We ran HSE06 on carbon incorporated on the nitrogen sublattice complexed with carbon incorporated on the nitrogen sublattice (C_N–C_N) in h-BN (space group P63/mmc, No. 194) (at the measured lattice, charge -1, spin 1/2, about C2v symmetry, nucleus: B with 3 N at 1.43 to 1.46 Å, 2.91 Å from the atom with the most spin, mean of 2 alike) and found that its e²qQ/h for ¹¹B is 3.68 MHz, its EFG asymmetry parameter η is 0.17, its integrated spin magnetization in the atom's Voronoi volume is -0.002 electrons and its PAW-sphere p spin population of the atom is -0.002 electrons.